Calculated properties

Zr-site Cd in monoclinic ZrO2 (P21/c) (total spin moment of 1 μB in the -1 charge state and 0 μB in the -2 charge state) was studied in DD-r2SCAN (remark: one charge is never the lowest (negative U); the carrier changes its orbital on the way; such barriers missed their lab check, and real ones can be far lower), where its electron capture barrier Eb (classical, CCD, initial charge state q = -1) equals 1.75 eV and its Marcus barrier height for electron trapping at the defect with charge -1 equals 2.32 eV.
An In atom (neighbours O at 2.07, 2.10, 2.17, 2.17 and 2.41 Å; nearest metal Zn at 3.06 Å; 2.32 Å from the defect) at an O vacancy (charge +2; the missing O was bonded to 2 In and 1 Ga; nearest metals Ga at 2.1 Å, In at 2.3 Å, In at 3.2 Å, In at 3.2 Å and Zn at 4.0 Å) in reduced-density amorphous InGaZnO4 (ρ = 4.75 g cm⁻³) was studied in LAK on r2SCAN geometries (remark: such values missed their lab check, which had only other elements; a learned potential made the glass; includes a lasting rearrangement of the glass), where its ¹¹⁵In NMR quadrupolar coupling parameter C_Q equals 254 MHz and its ηQ equals 0.43.
Rh(100) with subsurface interstitial S (energetically most favourable site 2.15–4.3 Å into the slab, at 1.7 S atoms per square nanometre) was studied in r2SCAN+rVV10 on rescaled rev-vdW-DF2 geometries (remark: the same calculation in rev-vdW-DF2 missed its lab check on pure metals), where its energy change on absorbing S from H2S(g) and releasing H2(g) (negative if energetically favourable) equals 1.59 eV and its energy referenced to sulfur adsorbed on the surface equals 4.67 eV.
Within r2SCAN on r2SCAN+rVV10 geometries, a surface F atom (bonded to Si, and to Al of the adsorbate; level with the adsorbate-free surface's top heavy atom) beside intact adsorbed AlMe2(OiPr) on β-phase Si3N4(0001) with F and NH densities of 6.0 and 6.0 per nm² (adsorbate coverage of 0.67 per nm²) (remark: at best metastable, as a reacted form is lower) is found to have an initial-state Bader charge of F (no core hole) of -0.90 e and an atoms-in-molecules (AIM) charge on F with the core vacancy present and its charge counted of -0.10 e.
Within DD-PBE0 on HSE06 geometries, the vacancy-Ta pair (V_O–Ta_Hf) in HfZrO4 (Pc) (polar orthorhombic phase, Hf and Zr in alternate (001) planes, charge 0, spin 1/2, on the O site with 2 Hf and 2 Zr at a mean 2.19 Å, about C1 symmetry, nucleus: Zr with 6 O at 2.07 to 2.21 Å, 3.32 Å from the atom with the most spin) (remark: hardly checked against measurements for such a metal; the isotropic part lacks core polarization) is found to have a ⁹¹Zr anisotropic hyperfine coupling constant b (A∥ = a + 2b) of -1.53 MHz.
The complex formed by Si-site vanadium and Si-site As in 4H-SiC (4H polytype, charge 0, spin 1, on the hexagonal site of Si and the quasi-cubic site of Si, about Cs symmetry, nucleus: V with 4 C at 2.01 to 2.07 Å, part of the defect and with the most spin) was studied in r2SCAN on HSE06 geometries (remark: not checked against measurements), where its quadrupole coupling constant e²qQ/h for ⁵¹V equals -0.67 MHz.
HCl adsorbed on CsCl-type RuSi(110), Ru/Si termination, Cl precoverage 7.2 nm⁻² (supercell area of 0.97 nm²) was studied in rev-vdW-DF2 (remark: an adsorbed state may be short-lived), where its chlorine–hydrogen bond length in the adsorbate equals 1.33 Å.
Within HISS, the H-Zn pair (H_i–Zn_Al) in sapphire (Al2O3) (total spin moment of 1 μB in the +1 charge state and 0 μB in the 0 charge state) (remark: this method missed its lab check) is found to have an E(+1/0) - E_VBM of 1.05 eV and an E_CBM - E(+1/0) of 8.39 eV.
Zn-site Tc in ZnO (charge +1, spin 2, about Cs symmetry, nucleus: Tc with 5 O at 2.05 to 2.19 Å, part of the defect and with the most spin) was studied in HSE06 hybrid DFT (remark: transition-metal guests' couplings missed their lab check; the orbital term is left out, and may be large), where its smallest-magnitude principal value of the ⁹⁹Tc hyperfine tensor equals -238 MHz, its middle-magnitude principal component of the technetium-99 hyperfine interaction equals -269 MHz, its ⁹⁹Tc hyperfine A-tensor eigenvalue with the largest absolute value equals -349 MHz and its core-electron part of the hyperfine constant A_iso(⁹⁹Tc) equals -73.9 MHz.
Within r2SCAN+rVV10//rev-vdW-DF2, the dissociation of adsorbed CH3NH into adsorbed CH2NH and H on Pt(111) (remark: the same calculation in rev-vdW-DF2 missed its lab check) is found to have an intrinsic activation energy of the surface step, from the adsorbed reactant of 0.66 eV.
one Bi adatom on a θ-TaN(0001) slab whose next N layer is wholly NH was studied in RPBE (remark: the same calculation in r2SCAN+rVV10 missed its lab check on metal adatoms; it has partly or wholly broken a bond of the surface; an idealized termination), where its adsorption energy referenced to the isolated gas-phase atom (negative if bound) equals -0.196 eV.
Within RPBE on r2SCAN geometries, Ir-site Na in IrO2 (P42/mnm) (rich limits from the elemental reference phases or the onset of spontaneous vacancy formation, neglecting secondary compound phases) (remark: not checked against measurements) is found to have a Na impurity formation energy in the Ir-rich limit, referenced to bulk Na of -0.66 eV and a Na impurity formation energy in the O-rich limit, referenced to bulk Na of -2.49 eV.